Computed values

monoclinic K1 S1 Sb1 Te1 (space group P21/m) by HSE06 hybrid DFT -> calculated band-gap energy 1.28 eV
trigonal ordered Na0.5Li0.5BC (space group P-3m1), 3/3 SL by r2SCAN meta-GGA -> calculated band-gap energy 1.22 eV
tetragonal Al1 Mo1 Nb1 W1 (space group P4/mmm), 1/1 SL by DFT-LDA -> calculated band-gap energy 0.00 eV
trigonal Rb6 Se5 Te1 (space group P31m) by HSE06 hybrid DFT -> calculated band-gap energy 1.71 eV
tetragonal Br1 F1 K1 (space group I4/mmm) by HSE06 hybrid DFT -> calculated band-gap energy 3.37 eV
Sc2C (space group P-3m1) by r2SCAN meta-GGA -> calculated band-gap energy 0.00 eV
tetragonal In1 Sn1 (space group P4/nmm), 2/2 SL by DFT (PBEsol) -> calculated band-gap energy 0.00 eV [lab value: In1 Sn1 (phase not stated): band gap 0 eV (a metal, no gap)]
orthorhombic Ag1 Li1 Mg1 Y1 (space group Pmm2), 2/2 SL by r2SCAN meta-GGA -> calculated band-gap energy 0.00 eV
orthorhombic Cu1 Mo1 Nb1 Ti1 (space group Pmmm), 2/2 SL by DFT (PBEsol) -> calculated band-gap energy 0.00 eV
monoclinic C3 Hf4 N3 Y2 (space group P2/c), 2/2 SL by HSE06 hybrid DFT -> calculated band-gap energy 0.00 eV
V2Ru3Ge2 (space group R3m) by HSE06 hybrid DFT -> calculated band-gap energy 0.84 eV
trigonal Na1 S2 Ti1 (space group P-3m1) by BLYP -> calculated band-gap energy 0.00 eV